DFT results

| Crystal | Symmetry | Case | Functional | Remark | Surface formation energy [J/m^2] |
|---|---|---|---|---|---|
| chromium disulfide(213) surface | I-42d | - | r²SCAN+rVV10 | - | 0.19 |
| Li4Ca7LaNi4N8 | P-4 | (101) surface | DFT (r2SCAN) | perhaps lowered by a distortion | 0.99 |
| Li9La2As5(0001) surface | P6_3mc | - | DFT (r2SCAN) | may be polar | 0.50 |
| Co4Pd | R-3m | (01-15) surface | r²SCAN+rVV10 | - | 2.16 |